DFT results

CaMg2H6 (P4/mmm) (+2.4% biaxial strain in the (110) plane) was studied in r2SCAN meta-GGA, where its volume equals 12.2 Å³ per atom.